First-principles data

SiH₂Cl on Si-terminated tetragonal WSi₂(112) with 12.1 preadsorbed F atoms per nm², 1.24 nm² cell; rev-vdW-DF2 (remark: this method missed its lab check on clean surfaces; the surface itself rearranges; the layer rearranges into a higher form than its reference, and a lower one may exist; the layer has a lower arrangement that the search missed; the search may have missed a lower arrangement of the layer; may include a further rebuilding of the surface); formation energy w.r.t. SiH₄(g) + HCl(g) + H₂(g) -1.10 eV; change in adsorbate binding energy from the clean surface (positive = weakened, negative = strengthened) 0.60 eV
amorphous In-Ga oxide (In:Ga = 3:1), O atom (bonded to 2 In and 2 Ga at 1.90 to 2.33 Å), defect-free, quenched sample 5; r2SCAN with semicore states (remark: such values missed their lab check; a learned potential made the glass); ¹⁷O quadrupole coupling constant (C_Q) -2.45 MHz
a-InGaZnO (In:Ga:Zn = 3:1:1), O atom (neighbours Zn at 1.90 Å (which has 4 O), Zn at 1.91 Å (5 O), In at 2.01 Å (4 O); 1.8 Å from the defect) at an O vacancy with one H 4.0 Å away (charge -1; as H on metal; the missing O was bonded to 2 In and 2 Zn; the metals nearest to the vacant site are Ga at 1.6 Å, In at 1.6 Å, Zn at 2.1 Å, Ga at 3.2 Å and Zn at 3.4 Å); r2SCAN ΔSCF (remark: not checked against measurements; a learned potential made the glass; it may ionize in a larger cell; metals trap two of the electrons, and in HSE06 such forms are almost never as stable as charge +1; without the cell's charged background, about 0.2 eV higher per unit of positive charge); ΔE_B(O 1s) with respect to the pristine-film O average -1.32 eV
the aqueous cleavage of the Si-Ge bond of Si(GeH3)2(OH)-GeH3 (a cluster model of SiGe) by water (helped by NH3), 3 further explicit waters, etchant at 1 mol/L, direct path with no adduct; ωB97M-V/C-PCM//B3LYP-D4 (remark: this method missed its lab check); free energy of the pre-reaction complex with respect to the isolated reactants at 25 °C 17.0 kJ mol⁻¹; first-step Gibbs energy barrier relative to the infinitely separated reactants (Si–O bond making, Si–Ge bond breaking and H transfer, 25 °C) 54.2 kJ mol⁻¹; Gibbs energy with respect to the infinitely separated reactants of the intermediate with the bond cleaved and a new group attached to the centre at 25 °C 17.0 kJ mol⁻¹; Gibbs free energy of the second transition state (H transfer) relative to the separated reactants at 25 °C 29.1 kJ mol⁻¹; G_rel of the product complex (25 °C, reference: infinitely separated reactants) -51.3 kJ mol⁻¹
SiH₄* → SiH₃* + H* on Si-terminated C54-TiSi₂(111) with 15.4 F/nm² preadsorbed, 1.36 nm² cell; harmonic transition-state theory on RPBE//rev-vdW-DF2 (remark: the layer has a lower arrangement that the search missed; the surface itself rearranges; counts from the reactant's rearranged layer; may include a further rebuilding of the surface; the barrier may be too low, as DFT didn't follow the whole path); decadic logarithm of the reactive sticking coefficient at 300 °C in the absence of blocking by the layer -21.0
sublimation 1/2 Ti2(dmae)4(C2H4O2)2(s) → TiC10H24N2O4(g) (C2H4O2 has SMILES [O-]CC[O-]), molecular crystal, space group P-1, 1 formula unit per primitive cell; rev-vdW-DF2 (remark: this method missed its lab check on differences between like compounds); zero-point energy change on sublimation -1.8 kJ mol⁻¹
second intermediate in the aqueous cleavage of the Si-Si bond of SiH-Si at a corner of a ten-atom cage cut from silicon and capped with H, as on a (111) face (a cluster model of silicon) by water (helped by H3PO4), 3 further explicit waters, etchant at 1 mol/L, associative path; at this point: with the bond broken and a new group on the center; B3LYP-D4/C-PCM; Si–Si_LG distance (LG: leaving group) 4.158 Å; Si–O distance to the incoming group 1.679 Å; new bond–leaving group bond angle 43 deg
amorphous oxide of In and Ga in the atomic ratio 2:1, O atom (bonded to 2 In and 1 Ga; 2.89 Å from the defect) at an O vacancy holding two H (charge 0; as two H on metals; the missing O was bonded to 4 In; nearest metals In at 2.2 Å, In at 2.2 Å, In at 2.3 Å, In at 2.4 Å and Ga at 3.7 Å); HSE06 on r2SCAN geometries (remark: such values missed their lab check; a learned potential made the glass); ¹⁷O quadrupole coupling constant (C_Q) 5.39 MHz
amorphous oxide of In and Zn in the atomic ratio 2:1, In atom (neighbours O at 2.09, 2.11, 2.16, 2.20 and 2.25 Å; nearest metal In at 3.20 Å; 3.62 Å from the defect) at an O vacancy with one H 3.6 Å away (charge 0; as H on metal; the missing O was bonded to 3 In; the metals nearest to the vacant site are In at 2.0 Å, In at 2.0 Å, In at 2.7 Å, In at 3.4 Å and In at 3.5 Å); r²SCAN (remark: a learned potential made the glass; it may ionize in a larger cell; this form is never the stable one in HSE06); s-like net spin within the atom's PAW radius 0.002 electrons; p component of the local spin magnetization in the PAW sphere 0.001 electrons; atomic d spin population ρ_d within the PAW radius 0.001 electrons
(101̄0) surface of LaCl₃, reaction La* + Cl* + CH3SH(g) → La(SCH3)* + HCl(g) at a top La atom (originally bonded to 8 Cl), 1.96 nm² cell; ωB97M-V//r2SCAN+rVV10 (remark: not checked against measurements); reaction energy for uptake of the ligand 0.45 eV
adsorbate-free rutile-type GeO₂(110), ordered monolayer of the thiol C6H6S (R-SH → RS* + H*, R = phenyl, H* on a surface anion), 3.74 molecules per nm², 2 per cell; rev-vdW-DF2 (remark: sensitive to the slab's thickness); mean number of surface anchoring bonds 1 per molecule; average distance from the adsorbate's S to the surface Ge atoms it is bonded to 2.38 Å
pristine Nb(110) surface, reaction NH3 → NH2* + H* (dissociative adsorption), 1.23 nm² cell; rev-vdW-DF2//r2SCAN+rVV10 (remark: r2SCAN+rVV10 missed its lab check on barriers); forward reaction barrier from the adsorbed state 0.63 eV; saddle-point energy relative to the separated reactants -0.35 eV; reverse activation energy 1.88 eV
gaseous GaCl2(NHtBu), name: (tert-butylamido)dichlorogallium; binary-encounter-Bethe (BEB) theory on G0W0 levels//ωB97X-D3(BJ) (remark: not checked against measurements); total electron-impact ionization cross section at 70 eV 23.0 Å²; total electron-impact ionization cross section at 100 eV 22.4 Å²; total electron-impact ionization cross section at 200 eV 17.9 Å²; total electron-impact ionization cross section at 500 eV 10.7 Å²; total electron-impact ionization cross section at 1000 eV 6.58 Å²
HfO₂ (Pca2₁, No. 29), complex formed by tantalum replacing hafnium and hydrogen in an interstitial position, charge -3, spin 1/2, about C1 symmetry, nucleus: O with 3 Hf at 2.10 to 2.24 Å and 1 Ta at 2.33 Å, 2.33 Å from the atom with the most spin; PBEsol on HSE06 geometries (remark: the electron may be partly the host's own); isotropic hyperfine parameter a for ¹⁷O -8.47 MHz; anisotropic ¹⁷O hyperfine coupling constant b (A∥ = a + 2b) -3.37 MHz; Voronoi spin population of the atom 0.039 electrons
amorphous In-Ga oxide (In:Ga = 1:2), O atom (bonded to 2 In and 1 Ga at 1.86 to 2.14 Å), defect-free, quenched sample 8; LAK on r2SCAN geometries (remark: such values missed their lab check; a learned potential made the glass); ¹⁷O quadrupole coupling constant (C_Q) 5.58 MHz
encounter complex in the gas-phase protolytic reaction of Ga(CH₃)₃ with CH₃SH yielding Ga(CH₃S)(CH₃)₂ and CH₄, singlet; ωB97M-V//ωB97X-D3(BJ) (remark: not checked against measurements); enthalpy minus the summed enthalpies of the isolated reactants, all at 298 K -42.4 kJ mol⁻¹